compound  symmetry  theory  calculated E_g [eV]
YAuSi  P-6m2  DFT (PBEsol)  0.0
pseudocubic Si3P4  P-43m  HSE06 hybrid DFT  1.1